First-principles data

Compound  Case  Theory  Remark  Result
hydroxylated anatase TiO2(001), with 4.7 terminal OH per nm²  C atom (in C2H6Al; bonded to 3 H and Al; C-Al 1.97 Å) of the adsorbed product of the step O-H* + AlMe3 → O-AlMe2* + CH4, coverage 0.78 per nm²  HSE06 ΔSCF on r2SCAN+rVV10 geometries  its lab check passed, but had no case like this; the real surface's full reconstruction is left out; the product may have lower forms  C 1s core-level binding energy (CLBE, from the surface's pre-adsorption vacuum level, aligned to one measured peak) 288.41 eV
hydroxylated monoclinic HfO2(001), with 7.6 bridging OH per nm²  C atom (bonded to H, 2 C and Hf) of intact adsorbed HfCp(NMe2)3, coverage 0.95 per nm²  r2SCAN ΔSCF on r2SCAN+rVV10 geometries  its lab check passed, but had no case like this; partly dissociated, with a bond stretched by over 18%; at best metastable, as a reacted form is lower  C 1s core-level binding energy (CLBE, from the surface's pre-adsorption vacuum level, aligned to one measured peak) 288.62 eV
α-Al$_{2}$O$_{3}$ (0001) (hydroxylated, bridging OH: 15.3 nm⁻²)  C atom (in a molecule with no bond to the surface; bonded to H, 2 C and Ru; one of 5 alike) of intact adsorbed (2,4-dimethylpentadienyl)(ethylcyclopentadienyl)ruthenium, adsorbed at a surface density of 0.73 × 10¹⁴ per cm²  PBEsol ΔSCF on r2SCAN+rVV10 geometries  its lab check passed, but had no case like this  C 1s core-level binding energy (CLBE, from the surface's pre-adsorption vacuum level, aligned to one measured peak) 289.11 eV
α-cristobalite SiO2(101) with 2.4 OSiMe3 and 2.4 OH per nm²  C atom (in a molecule with no bond to the surface; bonded to 2 H and 2 C; one of 2 alike) of intact adsorbed 3-hexyne, coverage 0.61 per nm²  HSE06 ΔSCF on r2SCAN+rVV10 geometries  its lab check passed, but had no case like this; one of several forms of this termination; at best metastable, as a reacted form is lower  C 1s core-level binding energy (CLBE, from the surface's pre-adsorption vacuum level, aligned to one measured peak) 290.64 eV
Ru(0001) with 1 ML of H in fcc sites  C atom (in C12H31MoN4, which has no bond to the surface; bonded to 3 H and N; C-N 1.48 Å; one of 3 alike) of reacted Mo(NtBu)2(NMe2)2 (turned into C12H31MoN4 (with H from the slab, with no bond to the surface)), adsorbed at a surface density of 0.63 × 10¹⁴ per cm²  PBEsol ΔSCF on r2SCAN+rVV10 geometries  its lab check passed, but had no case like this; other products may be lower; a charge-transfer final state, so the main line may lie higher  binding energy of the C 1s photoemission line (zero at the Fermi level, calibrated using one measured line) 286.41 eV
pristine Co(0001)  C atom (bonded to H and 2 C) of intact adsorbed PhSH, adsorbed at a surface density of 1.19 × 10¹⁴ per cm²  RPBE ΔSCF on r2SCAN+rVV10 geometries  its lab check passed, but had no case like this; at best metastable, as a reacted form is lower  binding energy of the C 1s photoemission line (zero at the Fermi level, calibrated using one measured line) 284.67 eV
pristine β-Si$_{3}$N$_{4}$(0001)  C atom (bonded to 3 C) of intact adsorbed Pt(MeCp)Me3, adsorbed at a surface density of 0.67 × 10¹⁴ per cm²  PBEsol ΔSCF on r2SCAN+rVV10 geometries  its lab check passed, but had no case like this; the surface is metastable, as it has a lower form; partly dissociated, with a bond stretched by over 18%; at best metastable, as a reacted form is lower  C 1s core-level binding energy (CLBE, from the surface's pre-adsorption vacuum level, aligned to one measured peak) 290.69 eV
bare Cu(111)  C atom (in C4CoO4; bonded to O and Co, and to Cu of the surface; one of 6 alike) of reacted Co2(CO)8 (split into 2 × C4CoO4 (on Cu)), coverage 1.14 per nm²  r2SCAN ΔSCF on r2SCAN+rVV10 geometries  its lab check passed, but had no case like this; other products may be lower  binding energy of the C 1s photoemission line (zero at the Fermi level, calibrated using one measured line) 286.06 eV